TaCo₄B₂ [Cmmm]
functional: r²SCAN
imaginary dielectric function ε2 (interband only) at 0.5 eV: 80
imaginary dielectric function ε2 (interband only) at 0.75 eV: 70
imaginary dielectric function ε2 (interband only) at 1 eV: 53
imaginary dielectric function ε2 (interband only) at 1.25 eV: 50
imaginary dielectric function ε2 (interband only) at 1.5 eV: 41
imaginary dielectric function ε2 (interband only) at 2 eV: 23

CaLa₂Pd₄Al₃ [P4̄m2]
functional: r²SCAN
imaginary dielectric function ε2 (interband only) at 0.5 eV: 87
imaginary dielectric function ε2 (interband only) at 0.75 eV: 45
imaginary dielectric function ε2 (interband only) at 1 eV: 32
imaginary dielectric function ε2 (interband only) at 1.25 eV: 24
imaginary dielectric function ε2 (interband only) at 1.5 eV: 18
imaginary dielectric function ε2 (interband only) at 2 eV: 13

In₂Ga₃Bi [C2/m]
functional: r²SCAN
imaginary dielectric function ε2 (interband only) at 0.5 eV: 118
imaginary dielectric function ε2 (interband only) at 0.75 eV: 89
imaginary dielectric function ε2 (interband only) at 1 eV: 63
imaginary dielectric function ε2 (interband only) at 1.25 eV: 55
imaginary dielectric function ε2 (interband only) at 1.5 eV: 46
imaginary dielectric function ε2 (interband only) at 2 eV: 31

Sc₈AsP₃Te₃ [R3̄m]
functional: r²SCAN
imaginary dielectric function ε2 (interband only) at 0.5 eV: 29
imaginary dielectric function ε2 (interband only) at 0.75 eV: 12
imaginary dielectric function ε2 (interband only) at 1 eV: 8.4
imaginary dielectric function ε2 (interband only) at 1.25 eV: 7.7
imaginary dielectric function ε2 (interband only) at 1.5 eV: 6.8
imaginary dielectric function ε2 (interband only) at 2 eV: 7.3